Simulation summary

With HSE06 ΔSCF on r²SCAN geometries, we obtain for a defect pair of magnesium at the hafnium position and fluorine at the oxygen position in monoclinic HfO2 (charge -1, on the O site with 3 Hf at 2.04 to 2.14 Å, atom: Hf with 6 O at 2.03 to 2.22 Å and 1 F at 2.13 Å, 2.1 Å from the defect) (remark: such values missed their lab check, which had only other elements; the frozen core may make Hf's shifts 10 to 20% too large) a Hf 4f core-level shift relative to the perfect crystal of 0.17 eV.